With HSE, we obtain for a substitutional phosphorus impurity at the oxygen site in baddeleyite (zirconium(IV) oxide) (4e site, 3 Zr + 1 O neighbors, mean distance 2.21 Å) (remark: an unsure finite-size correction; the host's gap may be too narrow; not checked against measurements) a (7+/5+) level relative to the valence band maximum of 2.34 eV and a (7+/5+) level's depth below the conduction band minimum of 2.94 eV. Calculations on a substitutional chromium impurity at the silicon site in Si2CN4 (silicon carbodiimide nitride) (Aea2) with HSE (remark: less sure for a partly filled d or f shell; the host's gap may be too narrow; this method missed its lab check) yield a (+/0) level relative to the valence band maximum of 0.63 eV, a (+/0) level's depth below the conduction band minimum of 5.15 eV, a (0/-) level relative to the valence band maximum of 2.60 eV and a (0/-) level's depth below the conduction band minimum of 3.18 eV. With HISS, we obtain for Sn on La's site in hexagonal La2O3 (P-3m1) (net spin 1 μB at charge -2 and 0 μB at charge -3) (remark: one charge is never the lowest (negative U); the same atoms are lower as another defect; this method missed its lab check) a (2-/3-) level relative to the valence band maximum of 4.82 eV and a (2-/3-) level's depth below the conduction band minimum of 1.07 eV. Calculations on a substitutional potassium impurity at the silicon site in zircon (ZrSiO4) with HSE (remark: a charge may not be stable; the host's gap may be too narrow) yield a (+/0) level relative to the valence band maximum of 2.22 eV, a (+/0) level's depth below the conduction band minimum of 4.24 eV, a (0/-) level relative to the valence band maximum of 2.28 eV and a (0/-) level's depth below the conduction band minimum of 4.18 eV. Calculations on a substitutional iridium impurity at the gallium site in zinc-blende gallium monophosphide (μ_tot(q = +1) = 1 μB, μ_tot(q = 0) = 0 μB) with r²SCAN (remark: the spin is unsure; this method missed its lab check) yield a (+/0) level relative to the valence band maximum of 0.51 eV and a (+/0) level's depth below the conduction band minimum of 1.33 eV. With HSE, we obtain for a vacancy of W in free-standing monolayer WSe2 (2H) under 2% biaxial compression (remark: a charge is only barely stable; such values missed their lab check) a (+/0) level relative to the valence band maximum of 0.13 eV, a (+/0) level's depth below the conduction band minimum of 2.02 eV and an ε(+1/0) vs. vacuum of -5.28 eV. With HSE, we obtain for Ca on Ga's site next to interstitial H in beta-Ga2O3 (C2/m) (in its lowest form at each charge) (remark: not checked against measurements) a (+/0) level relative to the valence band maximum of 0.48 eV, a pressure dependence of the (+1/0) level above E_V, d(E_T − E_V)/dP of -5 meV/GPa and a d[E_C − ε(+1/0)]/dP of 52 meV/GPa. Calculations on a substitutional gold impurity at the gallium site in CuAu-type In0.5Ga0.5As (μ_tot(q = 0) = 0 μB, μ_tot(q = -1) = 1 μB) with DD-r2SCAN (remark: the spin is unsure) yield a (0/-) level relative to the valence band maximum of 0.33 eV and a (0/-) level's depth below the conduction band minimum of 0.32 eV. With r2SCAN with HSE06 band edges, we obtain for a cobalt interstitial in ordered Ga0.75Al0.25P (P-43m) (alloy with ordered site occupancies) (remark: a lower state may be missing; less sure for a partly filled d or f shell) a (+/0) level relative to the valence band maximum of 1.52 eV, a (+/0) level's depth below the conduction band minimum of 0.77 eV, a (0/-) level relative to the valence band maximum of 1.84 eV and a (0/-) level's depth below the conduction band minimum of 0.45 eV. With PBEsol on r2SCAN geometries, we obtain for Mo dissolved interstitially in a-SiCN:H with 21% H (ground-state site in each structural model, averaged over models) (remark: not checked against measurements; the glass is a bond-switching model; the guest binds to a flaw of the glass in some cells; this method may prefer other sites; inside a band) a (3+/+) level relative to the valence band maximum of -0.11 eV. Calculations on a substitutional niobium impurity at the aluminum site in ordered Ga0.25Al0.75P (P-43m) (alloy with ordered site occupancies) with G0W0@r2SCAN + r2SCAN relaxation energies (remark: less sure for a partly filled d or f shell; not converged with the cell's size; not checked against measurements) yield a (2+/+) level relative to the valence band maximum of 0.57 eV. With HSEsol, we obtain for a complex of a substitutional hafnium impurity at the aluminum site and a substitutional magnesium impurity at the aluminum site in α-aluminum(III) oxide (lowest formation energy configuration for each q) (remark: its two charges lie on unlike sites or axes; not checked against measurements) a (0/-) level relative to the valence band maximum of 7.28 eV, a pressure dependence of the (0/-1) level above E_V, d(E_T − E_V)/dP of 12 meV/GPa and a d[E_C − ε(0/-1)]/dP of 38 meV/GPa. Calculations on a substitutional lead impurity at the tantalum site in B-ditantalum pentoxide with HSE (remark: spin-orbit coupling matters here, and is left out; the carriers may be the host's own; a charge may not be stable; the host's gap is unsure; not checked against measurements) yield a (+/0) level relative to the valence band maximum of 0.66 eV. With HSE, we obtain for a complex of a substitutional zirconium impurity at the scandium site and a missing oxygen atom in C-type scandium sesquioxide (lowest formation energy configuration for each q) (remark: its two charges lie on unlike sites or axes; not checked against measurements) a (+/0) level relative to the valence band maximum of 4.88 eV, a pressure dependence of the (+1/0) level above E_V, d(E_T − E_V)/dP of 2 meV/GPa and a d[E_C − ε(+1/0)]/dP of 6 meV/GPa. Calculations on a missing oxygen atom in rutile germanium(IV) oxide (μ_tot(q = +1) = 1 μB, μ_tot(q = 0) = 0 μB) with HSE (remark: one charge is never the lowest (negative U)) yield a (+/0) level relative to the valence band maximum of 2.53 eV and a (+/0) level's depth below the conduction band minimum of 1.25 eV. With r2SCAN+rVV10 with HSE06 band edges, we obtain for an oxygen interstitial in paraguanajuatite (dibismuth triselenide) (remark: a lower state may be missing; spin-orbit coupling matters here, and is left out; this method missed its lab check) a (0/2-) level relative to the valence band maximum of 0.49 eV and a (0/2-) level's depth below the conduction band minimum of 0.32 eV.